{"formula": "thermal ALD of Ir on Ir(100) from Ir(CH2CHCHCH2)Cp, then NH3", "case": "doses: 10 Pa for 2 s then 100 Pa for 10 s, with 5 s purges", "xc": "a mean-field microkinetic model on rev-vdW-DF2 (worse than guessing on published processes)", "remark": "this model missed its lab check; the model has no sink for the precursor's carbon, so any that stays limits growth; self-limited growth", "net Ir growth per cycle (400 °C) [atoms/nm²]": 0.72}